First-principles data

TiTa2NbS8 [P2/m] | optB88-vdW | density of electronic states g(E) within roughly 0.4 eV on either side of the Fermi level: 0.496 states/eV per atom
IrO3 [R-3c] | LDA | density of electronic states g(E) within roughly 0.4 eV on either side of the Fermi level: 0.562 states/eV per atom
Zr4V5 [I4/mmm], spins alternating (001) planes | PBEsol | density of electronic states g(E) within roughly 0.4 eV on either side of the Fermi level: 1.531 states/eV per atom | energy difference E − EFM (reference initialized as FM): -0.16 meV per V atom
Ta4ReS10 [Cm], lattice fixed to that of Ta4ReSe10 | r²SCAN+rVV10 (remark: doubtful) | density of electronic states g(E) within roughly 0.4 eV on either side of the Fermi level: 0.275 states/eV per atom | largest single-site spin moment (m_max): 0.466 Bohr magnetons
Cu9In2Ge [P4/mmm] | HISS | density of electronic states g(E) within roughly 0.4 eV on either side of the Fermi level: 0.242 states/eV per atom
Rh4Pt6Ni2CuAu3 [P1] | HSE06 | density of electronic states g(E) within roughly 0.4 eV on either side of the Fermi level: 0.456 states/eV per atom | spin polarisation of the electronic states near the Fermi level: -40.80 % | largest single-site spin moment (m_max): 1.316 Bohr magnetons
Ni6PtPd [Cm] | PBEsol | density of electronic states g(E) within roughly 0.4 eV on either side of the Fermi level: 1.490 states/eV per atom | spin polarisation of the electronic states near the Fermi level: -57.05 % | largest single-site spin moment (m_max): 0.718 Bohr magnetons
Ni7PtSn8 [P-3m1], -2.25% uniaxial strain along [1-100] | optB88-vdW | density of electronic states g(E) within roughly 0.4 eV on either side of the Fermi level: 0.458 states/eV per atom
La2NiSb [Pnma], ε_[001] = +2%, uniaxial | HSE06 | density of electronic states g(E) within roughly 0.4 eV on either side of the Fermi level: 0.628 states/eV per atom | E_strained − E_unstrained: 1.658 meV per atom | σ_uniaxial (tensile > 0): 0.955 GPa
Hg5Zn2Te7 [R-3m] | PBEsol (remark: doubtful) | density of electronic states g(E) within roughly 0.4 eV on either side of the Fermi level: 0.479 states/eV per atom
Nb5Ir7 [Pmm2] | LDA (remark: doubtful: the average over energy may be far from the value at the Fermi level itself, and can even change the other way) | density of electronic states g(E) within roughly 0.4 eV on either side of the Fermi level: 0.828 states/eV per atom
V2Sn3S3Se7 [P3m1] | vdW-DF-C09 | density of electronic states g(E) within roughly 0.4 eV on either side of the Fermi level: 0.479 states/eV per atom | spin polarisation of the electronic states near the Fermi level: 66.39 % | largest single-site spin moment (m_max): 1.377 Bohr magnetons
PbHgTe2 [C2/m], atomic ordering with R-3m symmetry | PBEsol | density of electronic states g(E) within roughly 0.4 eV on either side of the Fermi level: 0.360 states/eV per atom | relative energy E_rel (reference: C2/m ordering): 0.926 meV per atom
CrPt9Ag2 [P4/mmm], non-spin-polarized | r2SCAN | density of electronic states g(E) within roughly 0.4 eV on either side of the Fermi level: 1.118 states/eV per atom | energy difference ΔE relative to the ferromagnetically initialised solution: 1126 meV per Cr atom
TiNi5Cu10 [Cmmm] | r2SCAN | density of electronic states g(E) within roughly 0.4 eV on either side of the Fermi level: 0.662 states/eV per atom
NbWSe2Te2 [P3m1], +0.5% equibiaxial strain in (0001) | r²SCAN+rVV10 (remark: doubtful: the average over energy may be far from the value at the Fermi level itself, and can even change the other way) | density of electronic states g(E) within roughly 0.4 eV on either side of the Fermi level: 0.434 states/eV per atom